DFT results

Crystal & Symmetry & Method & Interband ε2 averaged over 800–2500 nm \\
\hline
GaInNb4B2 & P-6m2 & DFT-r2SCAN & 30 \\
hcp Hf & P63/mmc & DFT-r2SCAN & 29 \\
NiCa2AsN & P4/mmm & DFT-r2SCAN & 6.3 \\
AgCu3 & P4/mmm & DFT-r2SCAN & 5.9 \\